{"compound": "LaNbO3(TeO3)", "space_group": "P-1, no. 2", "system": "(001)-oriented surface", "method": "r²SCAN", "γ_surf [J/m²]": 0.68}
{"compound": "Cu2HgSnSeS3", "space_group": "Cm", "system": "(110) surface", "method": "r²SCAN+rVV10", "remark": "from the mean of two faces 0.3 eV apart; a learned potential puts a cut that couldn't be used 0.11 J/m² lower", "E_vac − E_CBM (semilocal DFT) [eV]": 4.87, "semi-local DFT ionization potential (IP) [eV]": 4.94}
{"compound": "Sr2Pt4Si2As(110) slab", "space_group": "I-4m2, no. 119", "method": "r²SCAN", "γ_surf [J/m²]": 0.95}
{"compound": "HfZr5N3", "space_group": "C2/m, no. 12", "method": "r²SCAN", "shear modulus μ [GPa]": 93, "E [GPa]": 236}